{"compound": "PdScP", "space_group": "P21/m", "method": "DFT-r2SCAN", "atomic volume [Å³ per atom]": 16}
{"compound": "TmPtAl", "space_group": "Pnma", "method": "DFT-r2SCAN", "atomic volume [Å³ per atom]": 19}
{"compound": "Au3Pd4Sb2", "space_group": "C2/m", "method": "DFT-r2SCAN", "atomic volume [Å³ per atom]": 17}
{"compound": "V6Mo5Sn", "space_group": "Immm", "method": "DFT-r2SCAN", "atomic volume [Å³ per atom]": 15}